optB86b-vdW on r2SCAN geometries gives Zn migration by the interstitial mechanism in W (space group Pm-3n) (remark: not checked against measurements; activation energies built on it missed their lab check) a migration barrier in all three dimensions of 0.35 eV.

RPBE on r2SCAN geometries predicts that Sb migration by the vacancy mechanism in IrAl (space group Pm-3m) (on Al's site, paired with a vacancy of Al) (remark: not checked against measurements; an upper bound; activation energies built on it missed their lab check) has a migration barrier in all three dimensions of 1.90 eV and a maximum saddle-point energy of the dopant-moving jumps, with the lowest dopant–vacancy pair as zero of 1.55 eV.

r2SCAN predicts that vacancy-mediated migration of In in HfC (space group Fm-3m) (Hf-site substitutional–vacancy pair, vacancy also on the Hf site) (remark: not checked against measurements; a lower resting form isn't counted; a lower path may be missing; activation energies built on it missed their lab check) has a migration barrier in all three dimensions of 5.39 eV and a maximum saddle-point energy of the dopant-moving jumps, with the lowest dopant–vacancy pair as zero of 3.09 eV.

r2SCAN predicts that interstitial Mo diffusion in rutile GeO2 (path: the lowest for long-range travel along one line, charge +2) (remark: not checked against measurements) has a diffusion barrier of 1.88 eV.